{"compound": "Hf₀.₂₅Zr₀.₇₅O₂ with the monoclinic P21/c structure and 6.25% cationic substitution by Ge", "system": "zero pressure, one Zr₂₃Hf₇Ge₂O₆₄ SQS", "method": "r²SCAN+rVV10", "average Z*_Born(Ge) [e]": 4.46, "average Z*_Born(Zr) [e]": 5.26, "average Z*_Born(Hf) [e]": 5.19, "average Z*_Born(O) [e]": -2.60}
{"compound": "monoclinic (P21/c) ZrO2 with Ge on 6.25% of the cation sites", "system": "clamped to the polar phase's (111) plane at -1% biaxial strain, in its own lowest orientation, one quasi-random Zr30Ge2O64 cell", "method": "r²SCAN+rVV10", "remark": "the monoclinic phase is strongly distorted", "average Z*_Born(Ge) [e]": 4.41, "average Z*_Born(Zr) [e]": 5.32, "average Z*_Born(O) [e]": -2.63}